DFT results

crystal  space group  method  result
Heusler Cu$_2$InLa  -  DFT-PBEsol  Allen–Dynes logarithmic average frequency 7.0 meV; clean-limit London penetration depth 61 nm; ξ$_{clean}$ 827 nm; λ⟨ω²⟩ 50 meV²
InRu$_2$Sc  Fm$\bar{3}$m, cubic  DFT-PBEsol  Allen–Dynes logarithmic average frequency 12.6 meV; clean-limit London penetration depth 53 nm; ξ$_{clean}$ 55 nm; relative spread of the superconducting gap Δ$_k$ across the Fermi surface 37 %; λ⟨ω²⟩ 178 meV²
Ag$_2$PbTh$_2$Tl  P3m1, trigonal  DFT-PBEsol  Allen–Dynes logarithmic average frequency 8.1 meV; clean-limit London penetration depth 94 nm; ξ$_{clean}$ 2215 nm; λ⟨ω²⟩ 33 meV²
CuScSi  P6$_3$mc, hexagonal  DFT-PBEsol  Allen–Dynes logarithmic average frequency 25.3 meV; λ⟨ω²⟩ 64 meV²